At the PBE level, In2Ga2AlN5 (I-4m2) shows an average volume per atom of 13.1 Å^3/atom. According to GFN1-xTB (tight binding), ZrSi7C8 (P3m1) has an average volume per atom of 12.0 Å^3/atom. At the PBEsol level, CuPt-type As2GaIn shows a total-energy difference E − E_P3m1 of -9.83 meV atom⁻¹. At the PBEsol level, HfZrN2 (hafnium zirconium nitride) (P-6m2) (under biaxial strain of -2.4% in the (0001) plane) shows a (0001) out-of-plane strain of 1.343 %. According to PBE, a sheet of SnBiSbTe4 (+3% biaxial strain in its plane) has a me* of 0.10 mₑ. At the rigid-ion Morse (force field) level, MgZn4O5 (magnesium zinc oxide) (I-4m2) (under an applied pressure of 2.5 GPa) shows an average volume per atom of 11.6 Å^3/atom. At the PBE level, CCrNbSi (P4/mmm) shows a density ρ of 5.926 g/cm³, an average distance from each atom to its closest neighbor of 2.289 Å, a cell parameter a of 3.238 Å, a cell parameter along the c axis of 4.946 Å and an average of the 6 shortest interatomic distances from the Cr site of 2.351 Å. According to WC, GaAlO3 (gallium aluminum oxide) (R3c) (under an applied pressure of 10 GPa) has a me* of 0.35 mₑ.